When tetragonal scandium cobalt tin germanide ScCo4Sn4Ge2 [I-42m] is calculated with r²SCAN+SOC, the magneto-crystalline anisotropy energy density K_MCA is -0.024 MJ/m³ and the magnetocrystalline anisotropy (MCA) is -0.0068 meV per magnetic atom.
We ran r²SCAN+SOC on Fe7C3 [P63mc] and found that its C orbital magnetic moment (spin quantization axis along c) is -0.002 Bohr magnetons and its μ_orb of C (spins ∥ a) is -0.002 Bohr magnetons.
We ran DFT-r2SCAN on ScPt2Ge [P63/mmc] and found that its V_zz at the Pt nucleus is -16.3 ×10²¹ V/m² and its asymmetry parameter η of the Pt EFG tensor is 0.00.
We ran DFT-r2SCAN on hexagonal intermetallic Mg6HgPb2 [P-62m] and found that its V_zz at the Hg nucleus is 23.9 ×10²¹ V/m², its asymmetry parameter η of the Hg EFG tensor is 0.00, its magnitude of the Hg quadrupole coupling constant is 224 MHz and its position of the highest-frequency peak in the mercury NQR spectrum is 112 MHz.